Calculated properties

With r2SCAN+rVV10, we obtain for the reaction SiHCl(g) → SiHCl* (addition to dangling bonds; the Si atom bridges the two sites) at the two atoms of one dimer (bare Ge and bare Ge) on 2×1 reconstruction of the clean Si(001) surface (2.36 nm² supercell) a final-state Si–Ge bond length (shorter of the two bonds formed) of 2.34 angstrom and a product Si–Ge distance for the longer of the two bonds formed in the reaction of 2.35 angstrom.
Calculations on an interstitial carbon atom paired with a substitutional fluorine atom on the copper site in copper [Fm-3m] (108-site cell, 3.44 Å separation, no common host neighbours, C with 6 Cu neighbours) with DFT (r2SCAN) yield an off-center displacement of F of 0.44 angstrom.
With r2SCAN+rVV10//rev-vdW-DF2, we obtain for SiH3SiH2(ads) on TaSi2(10-12) with Si termination (remark: the same calculation in rev-vdW-DF2 missed its lab check) a formation energy w.r.t. SiH4(g) + H2(g) of -1.56 eV.
With r2SCAN+rVV10, we obtain for the reaction Ru(dmbd)(CO)3 → Ru(dmbd)(CO)2* + CO (Ru(dmbd)(CO)3 = tricarbonyl(2,3-dimethylbutadiene)ruthenium) at a full inhibitor layer of (dimethylamino)trimethylsilane (bound by SiMe3(NMe2) + H* → SiC3H9* + C2H7N; 2.8 per nm²), less one molecule per cell, on OH-terminated amorphous SiO2 (4.1 OH nm⁻²) (surface cell area 1.45 nm²) (remark: not checked against measurements; a spectator ligand has slipped on or left its metal; one patch of a glass that a learned potential made; the slab has a lower form) a ΔE, separated reactants → separated products of 1.92 eV.
With DFT (r2SCAN), we obtain for an O atom (bonded to 1 In and 3 Zn at 1.98 to 2.10 Å) in a-In-Zn-O (cation ratio In:Zn = 1:1) (defect-free quenched configuration #3) (remark: such values missed their lab check; a learned potential made the glass; the sign means little, as η is near 1) a C_Q (e²qQ/h) of ¹⁷O of -2.11 MHz and an electric-field-gradient (EFG) asymmetry η of 0.99.
Calculations on the gas-phase reaction GeH3Br → GeH2Br + H with CCSD(T)//PBE0-D3(BJ) yield a bond dissociation enthalpy at 298 K of 348.9 kJ mol⁻¹.
With DFT (r2SCAN), we obtain for an In atom (bonded to 5 O at 2.06 to 2.33 Å) in amorphous InGaZnO4 of low density (5.24 g/cm³) (defect-free, quenched sample 5) (remark: such values missed their lab check, which had only other elements; a learned potential made the glass; the sign means little, as η is near 1) a QCC C_Q for In-115 of -244 MHz and an electric-field-gradient (EFG) asymmetry η of 0.91.
With r2SCAN+rVV10, we obtain for a short-circuited Ag(111)/wurtzite GaN(0001)/Ag(111) capacitor (8 cation layers, fcc silver pseudomorphic to the film, single ferroelectric domain, abrupt junctions) (remark: not checked against measurements) an out-of-plane polarization at the film center normalized to the bulk value of 98 %.
With DFT (r2SCAN), we obtain for adsorbed atomic W on the W(321) surface (bcc phase) (unreconstructed surface) (remark: this method missed its lab check) an activation energy for migration along [-111] of 0.97 eV and a Q (E_form + E_mig, diffusion ∥ [-111]) of 1.78 eV.
With PBEsol ΔSCF on r2SCAN+rVV10 geometries, we obtain for a surface O atom (bonded to 2 Al; accepting an H bond from N; 2.4 Å below the adsorbate-free surface's top heavy atom) beside reacted W(NtBu)2(NMe2)2 (turned into C12H31N4W (with H from the slab, on O)) on amorphous Al2O3 with a surface OH density of 7.2 nm⁻² (θ = 0.45 nm⁻²) (remark: its lab check passed, but had no case like this; one small patch, and a learned potential made the glass; the surface is metastable, as it has a lower form; other products may be lower) an O 1s BE (vs. E_vac of the adsorbate-free surface, one-point calibration to experiment) of 535.45 eV and an O 1s CLS relative to the substrate component of -0.59 eV.
Calculations on the reaction Ga* + 3 F* + 2 NH3(g) → Ga vacancy + GaF3(NH3)2(g) at a top Ga atom (originally bonded to 3 F and 2 O) on fluorinated β-Ga2O3(010), with 11.6 F per nm² (1.37 nm² cell) with ωB97M-V//r2SCAN+rVV10 (remark: not checked against measurements; the surface is metastable, as it has a lower form) yield an overall reaction energy per removed atom of 2.29 eV.
Calculations on gaseous Sn(hfac)2 (hfac: hexafluoroacetylacetonato) with PBE0-D3(BJ) yield a min. d(Sn-O) (central atom–ligand) of 2.161 angstrom, a longest Sn–O distance from central atom to ligand of 2.300 angstrom, a partial charge on the central Sn from IAO population analysis of 1.05 e and a Bader partial charge on the Sn centre of 1.50 e.